First-principles data

Calculations on the dissociation of SiFI2* into SiI2* and F* on Si-terminated hexagonal MoSi2(10-11) with rev-vdW-DF2 yield a d(F–Si) at the transition state for the bond being cleaved of 2.07 Å, a ν‡ (magnitude of the imaginary frequency, fixed slab) of 73 cm⁻¹, a q_ads(TS), net Bader charge of -0.70 e and a ZPE(TS) − ZPE(reactant state) of -0.02 eV.